DFT results

orthorhombic PrPd2Al [Pnma], (101) surface | r2SCAN (remark: on (101), S next to Al and Pr, H to Pd and Pr) | E$_{ads}$(dissociated H$_2$S, adjacent fragments, r2SCAN) -2.00 eV
GdNiZn(210) slab [Pnma, no. 62] | r2SCAN (remark: on (210), next to Gd and Ni) | E$_{ads}$(dissociated H$_2$S, adjacent fragments, r2SCAN) -2.40 eV
NiPt$_3$Si$_4$(012) slab [P2$_1$/m, no. 11] | r2SCAN (remark: on (012), next to Si) | E$_{ads}$(dissociated H$_2$S, adjacent fragments, r2SCAN) -2.14 eV
YPt3Al2 [P63/mmc], (0001) surface | r2SCAN (remark: on the Y side of (0001), next to Y) | E$_{ads}$(dissociated H$_2$S, adjacent fragments, r2SCAN) -3.28 eV
Pt$_4$Cu$_3$Si(114) slab [I4/mmm, no. 139] | r2SCAN (remark: on (114), next to Cu and Pt) | E$_{ads}$(dissociated H$_2$S, adjacent fragments, r2SCAN) -1.59 eV
LaPd$_2$Ga$_2$(112) slab [P4/nmm, no. 129] | r2SCAN (remark: on (112), S next to La and Pd, H to Ga, La and Pd) | E$_{ads}$(dissociated H$_2$S, adjacent fragments, r2SCAN) -1.51 eV
CrNi$_2$B$_4$(112) slab [Immm, no. 71] | r2SCAN (remark: on (112), S next to B and Cr, H to B) | E$_{ads}$(dissociated H$_2$S, adjacent fragments, r2SCAN) -1.20 eV
FeNi$_4$Zn$_3$(001) slab [P4/mmm, no. 123] | r2SCAN (remark: on the Ni side of (001), S next to Ni, H to Fe and Ni) | E$_{ads}$(dissociated H$_2$S, adjacent fragments, r2SCAN) -2.38 eV
Pt7InSi2 [I4/mmm], (116) surface | r2SCAN (remark: on (116), S next to In and Pt, H to Pt) | E$_{ads}$(dissociated H$_2$S, adjacent fragments, r2SCAN) -1.14 eV
Mg$_2$MnPd$_5$(201) slab [Pbam, no. 55] | r2SCAN (remark: on (201), S next to Mn and Pd, H to Pd) | E$_{ads}$(dissociated H$_2$S, adjacent fragments, r2SCAN) -1.63 eV
CaPdIn$_5$(112) slab [P4/mmm, no. 123] | r2SCAN (remark: on (112), nearest to In) | E$_{ads}$(dissociated H$_2$S, adjacent fragments, r2SCAN) -0.79 eV
ordered NiGe$_{0.125}$Si$_{0.875}$(1$\bar{1}$1) slab [P$\bar{1}$, no. 2] | r2SCAN (remark: on (1−11), S next to Ni and Si, H to Ni) | E$_{ads}$(dissociated H$_2$S, adjacent fragments, r2SCAN) -1.46 eV
BaPd$_2$Zn$_3$(11$\bar{2}$1) slab [P6/mmm, no. 191] | r2SCAN (remark: on (11−21), S next to Ba and Zn, H to Ba, Pd and Zn) | E$_{ads}$(dissociated H$_2$S, adjacent fragments, r2SCAN) -1.39 eV